1. tetragonal germania, vacancy on the Ge sublattice, charge 0, spin 1, about Cs symmetry, nucleus: O with 2 Ge at 1.78 Å, 2.21 Å from the atom with the most spin, mean of 2 alike: HSE06 (remark: a lower, rearranged state exists; the state is in doubt; the ground state is unsure) local p-channel spin population (PAW-sphere projection) 0.071 electrons
2. dissociation of adsorbed NO into adsorbed N and O on Al/Sc-terminated Al₃Sc(111): RPBE//rev-vdW-DF2 (remark: not checked against measurements) ΔrE for separately adsorbed species -3.31 eV
3. cubic ruthenium aluminide (RuAl) (Pm3̄m), step along [011] on the Al-terminated (100) surface, vicinal (5 1̄ 1), 10.5 Å terraces, step height one layer, no reconstruction, stoichiometric, lowest-energy PBEsol edge termination at mid-range μ, minimum edge CN = 6 on Al: LDA on rescaled PBEsol geometries (remark: such dipoles came out smaller than the few measured ones) electric dipole moment of one repeat length of step (positive for work function change ΔΦ < 0) -0.705 D
4. monoclinic IGZO (InGaZnO₄) (P2/m), In-site W adjacent to a vacancy on the Zn sublattice, Ga and Zn ordered in rows, charge +1, on the In site with 6 O at 2.17 to 2.23 Å, atom: W with 7 O at 1.82 to 2.39 Å, part of the defect: PBEsol ΔSCF on r2SCAN geometries (remark: such values missed their lab check, which had only other elements; less sure, as charge may have moved towards the hole) W 4f core-level shift with respect to W_Ga in the +3 charge state -0.71 eV
5. clean Cu(111), methoxo(methyl)bis(methylcyclopentadienyl)hafnium adsorbed on a full inhibitor layer of aniline (bound by aniline → C6H6N* + ½ H2; 5.4 per nm²), 1.48 nm² periodic slab, gas held at 10 Pa: transition-state theory on optB88-vdW//r2SCAN+rVV10 (remark: not checked against measurements; with estimated vibrations) log10 of the equilibrium fractional coverage of the molecular (non-dissociated) precursor state at 250 °C, ignoring its reactions -7.9
6. α-cristobalite SiO₂(101) slab terminated by 4.9 single Si–OH groups per nm² of surface, etch step (*NH)2(*O)SiF + H2O(g) → (*NH)2SiF(OH) + *OH (H2O breaking the Si-O back bond; NH in place of two of the site's O neighbours), computational cell spanning 1.63 nm² in the surface plane: transition-state theory on HSE06-D3(BJ)//r2SCAN+rVV10 with a CCSD(T) cluster correction (remark: r2SCAN+rVV10 missed its lab check on barriers) log₁₀ of the barrier-crossing rate (s⁻¹ per free site) from the gas phase at 25 °C and 1 Torr -23.4, log₁₀ of the barrier-crossing rate (s⁻¹ per free site) from the gas phase at 250 °C and 1 Torr -12.6, log₁₀ of the barrier-crossing rate (s⁻¹ per free site) from the gas phase at 600 °C and 1 Torr -6.7, base-10 logarithm of the first-order rate constant in s⁻¹ for reaction of the adsorbed reactant at 25 °C -22.9, base-10 logarithm of the first-order rate constant in s⁻¹ for reaction of the adsorbed reactant at 250 °C -8.0, base-10 logarithm of the first-order rate constant in s⁻¹ for reaction of the adsorbed reactant at 600 °C 0.0
7. monoclinic β polymorph of Ga₂O₃ (C2/m) with Ga-site Lu doping (site fraction 8.33%, dopant density 3.2×10²¹/cm³), charge-neutral periodic doping, site bonded to 6 oxygen atoms, cell fixed to the undoped r2SCAN lattice, no spin-orbit interaction: TASK on r2SCAN geometries (remark: not checked against measurements) number of free carriers each dopant contributes to the host bands 0.00
8. orthorhombic TiIrGe (Pnma), r2SCAN-relaxed structure, b < a < c: r2SCAN+SOC + Boltzmann transport with a constant mean free path (remark: the same calculation in r2SCAN missed its lab check) low-field Hall coefficient R0 for H ∥ a at T = 295 K -1.49 ×10⁻¹⁰ m³/C, ordinary low-field Hall coefficient RH for B ∥ b at 295 K (negative for electrons) 0.042 ×10⁻¹⁰ m³/C, 295 K low-field ordinary Hall coefficient (B along c, electrons negative, holes positive) -2.27 ×10⁻¹⁰ m³/C, direction-averaged ordinary low-field Hall coefficient RH at 295 K (negative for electrons) -1.24 ×10⁻¹⁰ m³/C
9. the aqueous equilibrium [Sb(OH)3] + Cl⁻ + H⁺ ⇌ [SbCl(OH)2] + H2O: r2SCAN-D4/SMD//B3LYP-D4 with no outer waters and a literature proton hydration energy (remark: not checked against measurements, and ωB97M-V/SMD's mean absolute error on binding constants is 8.1 log units) log10 equilibrium constant (25 °C) 7.8
10. Si₃₀C₁₀O₅₅H₃₀ supercell representing OSG (SiCOH) with 1 terminal methyl per 3 Si, reaction Si-CH3 + HCl → Si-Cl + CH4 of one molecule with one Si-CH3 bond, single typical site: bond length 1.83 Å, Si under attack with 3 O and 1 C neighbors, departing C with 3 H and 1 Si neighbors and angles to the bond of 109°, 111° and 112°: r2SCAN on r2SCAN+rVV10 geometries (remark: the same calculation in r2SCAN+rVV10 missed its lab check on reaction energies; the glass is a bond-switching model) reaction energy ΔE (from the isolated molecule and bare glass, byproduct released as gas, negative if favorable) -1.02 eV
11. amorphous In-Zn oxide (In:Zn = 2:1), In atom (bonded to 6 O; 3.81 Å from the defect) at an O vacancy (charge 0; the missing O was bonded to 3 In; nearest metals In at 1.7 Å, In at 1.8 Å, In at 2.8 Å, In at 3.3 Å and In at 3.7 Å): LAK on r2SCAN geometries (remark: such values missed their lab check, which had only other elements; a learned potential made the glass) ¹¹⁵In quadrupolar coupling constant C_Q -300 MHz
12. the reaction CoH(PF2)(PF3)2* → CoH(PF3)2* + PF2* on Al/Co-terminated CoAl(110): r2SCAN+rVV10//rev-vdW-DF2 (remark: this method puts whole depositions too far uphill; the program warned about an electronic state; the slab's lower magnetic state isn't used) ΔrE for separately adsorbed species 0.12 eV